First-principles data

At the BEEF-vdW level, HfMnRhGe (F4̄3m) shows a longitudinal wave speed c_L in a polycrystal of 5.054 km s⁻¹, a polycrystalline transverse sound velocity of 2.653 km s⁻¹ and an elastic Debye temperature θ_D of 360.0 K.
According to PET-OMat-S (machine-learned potential), Mn5Co6Ge (Immm) has a formation enthalpy of -0.13 eV per atom.
At the SevenNet-l3i5 (machine-learned potential) level, NdIrAs (I41md) shows a bulk elastic modulus of 117 GPa.
At the LDA (VWN) level, Ni₇Cu₂ (P3̄1m) shows a net magnetic moment μ of 0.38 μ_B/atom.
According to r2SCAN-L, CuInBr₄ (I4̄) (remark: doubtful: it relaxed to a cell whose proportions differ from the given one's by over 8%) has an effective mass of electrons of 0.42 mₑ.
According to PET-OMat-S+D3(BJ) (machine-learned potential), AuCoCl3 (Cmc21) has a frequency of the lowest Γ-point optical mode (negative values denote imaginary frequencies) of -105.4 1/cm.
At the r²SCAN level, Zn4O3S (I-42m) shows an effective mass of electrons of 0.18 mₑ.
Measurements on unstrained Mn4N (Pm-3m) find a saturation moment per atom of 0.192 μB (0 K). According to LDA, Mn₄N (Pm3̄m) (+3% (110) biaxial strain, out-of-plane dimension fixed) (remark: doubtful) has a net magnetic moment μ of 0.31 μ_B/atom.
According to r²SCAN, CaSnTeO6 (P312) has a volume of 13.5 A^3/atom.
At the HISS level, n-butane (C₄H₁₀) shows a calculated E_g^dir of 9.261 eV.
According to HSE, In₂Al₄PSb₅ (Cm) has a shortest P nearest-neighbour distance of 2.393 Å and a d_max from P to its first coordination shell of 2.615 Å.
At the PET-MAD-S 1.6 (machine-learned potential) level, ScAl₆GaP₈ (P3m1) shows a formation enthalpy of -0.74 eV per atom.